Calculated properties

Calculations on a (100) superlattice of anatase TiO2 and GeO2 (2 and 2 cation planes in turn, stress-free, space group Pmna, the ideal anatase cell's axes) with LDA (remark: the same calculation in r2SCAN+rVV10 missed its lab check) yield a soft-mode wavenumber along a of 292 cm^-1, a soft-mode frequency (E ∥ b) of 279 cm^-1, a soft-mode frequency ωs in the c direction of 321 cm^-1, a fractional soft-mode contribution to ε_ion along a of 0.55, a soft-mode fraction of the ionic dielectric constant along b of 0.36 and a soft-mode fraction of the ionic dielectric constant along c of 0.25.
With PBEsol, we obtain for perovskite BaTiO3 with 1 K for Ba and 1 Ta for Ti per 8 formula units (one quasi-random cell, stress-free, space group Cm, pseudocubic axes a ≤ b ≤ c) (remark: the same calculation in r2SCAN+rVV10 missed its lab check; the cell is polar, so this may be a frozen ferroelectric's response) a soft-mode wavenumber along a of 164 cm^-1, a soft-mode frequency (E ∥ b) of 164 cm^-1, a soft-mode frequency ωs in the c direction of 169 cm^-1, a fractional soft-mode contribution to ε_ion along a of 0.19, a soft-mode fraction of the ionic dielectric constant along b of 0.19 and a soft-mode fraction of the ionic dielectric constant along c of 0.11.
With r²SCAN+rVV10, we obtain for a (110) superlattice composed of the perovskites SrTiO3 and CaTiO3 (3 and 1 cation planes in turn, stress-free, space group Pnc2, pseudocubic axes a ≤ b) (remark: this method missed its lab check; the cell is polar, so this may be a frozen ferroelectric's response; omits the quantum motion that keeps real SrTiO3 non-polar) a soft-mode wavenumber along a of 65 cm^-1, a soft-mode frequency (E ∥ b) of 65 cm^-1, a soft-mode frequency ωs in the c direction of 70 cm^-1, a fractional soft-mode contribution to ε_ion along a of 0.50, a soft-mode fraction of the ionic dielectric constant along b of 0.50 and a soft-mode fraction of the ionic dielectric constant along c of 0.42.
Calculations on anatase TiO2 with 1 Zn for Ti and 1 W for Ti in 16 formula units (lowest arrangement found, stress-free, space group Pmm2, the ideal anatase cell's axes a ≤ b) with r²SCAN+rVV10 (remark: this method missed its lab check) yield a soft-mode wavenumber along a of 120 cm^-1, a soft-mode frequency (E ∥ b) of 244 cm^-1, a soft-mode frequency ωs in the c direction of 324 cm^-1, a fractional soft-mode contribution to ε_ion along a of 0.26, a soft-mode fraction of the ionic dielectric constant along b of 0.61 and a soft-mode fraction of the ionic dielectric constant along c of 0.16.
Calculations on perovskite-phase BaZrO3 with 2 neodymium substituted for barium and 1 barium vacancy for every 8 formula units (lowest arrangement found, stress-free, space group Pmm2, pseudocubic axes a ≤ b ≤ c) with LDA (remark: the same calculation in r2SCAN+rVV10 missed its lab check; the cell is polar, so this may be a frozen ferroelectric's response) yield a soft-mode wavenumber along a of 225 cm^-1, a soft-mode frequency (E ∥ b) of 196 cm^-1, a soft-mode frequency ωs in the c direction of 44 cm^-1, a fractional soft-mode contribution to ε_ion along a of 0.11, a soft-mode fraction of the ionic dielectric constant along b of 0.11 and a soft-mode fraction of the ionic dielectric constant along c of 0.21.
With r²SCAN+rVV10, we obtain for perovskite BaTiO3 with 1 Sc for Ti and 1 F for O in 8 formula units (lowest arrangement found, stress-free, space group Cm, pseudocubic axes a ≤ b ≤ c) (remark: this method missed its lab check; the cell is polar, so this may be a frozen ferroelectric's response) a soft-mode wavenumber along a of 211 cm^-1, a soft-mode frequency (E ∥ b) of 211 cm^-1, a soft-mode frequency ωs in the c direction of 163 cm^-1, a fractional soft-mode contribution to ε_ion along a of 0.31, a soft-mode fraction of the ionic dielectric constant along b of 0.31 and a soft-mode fraction of the ionic dielectric constant along c of 0.34.
Calculations on Ruddlesden-Popper-type Sr4Ti3O10 with barium substituting for 2 of the strontium atoms in 2 formula units (lowest arrangement found, stress-free, space group I4mm, the ideal Ruddlesden-Popper cell's axes a ≤ b) with LDA (remark: the same calculation in r2SCAN+rVV10 missed its lab check; functionals disagree on whether it's polar; the cell is polar, so this may be a frozen ferroelectric's response) yield a soft-mode wavenumber along a of 64 cm^-1, a soft-mode frequency (E ∥ b) of 64 cm^-1, a soft-mode frequency ωs in the c direction of 187 cm^-1, a fractional soft-mode contribution to ε_ion along a of 0.30, a soft-mode fraction of the ionic dielectric constant along b of 0.30 and a soft-mode fraction of the ionic dielectric constant along c of 0.22.
With r²SCAN+rVV10, we obtain for RP Ba5Zr4O13 (stress-free, space group Ccce, the ideal Ruddlesden-Popper cell's axes a ≤ b) (remark: this method missed its lab check; its symmetry isn't settled) a soft-mode wavenumber along a of 110 cm^-1, a soft-mode frequency (E ∥ b) of 110 cm^-1, a soft-mode frequency ωs in the c direction of 127 cm^-1, a fractional soft-mode contribution to ε_ion along a of 0.28, a soft-mode fraction of the ionic dielectric constant along b of 0.28 and a soft-mode fraction of the ionic dielectric constant along c of 0.39.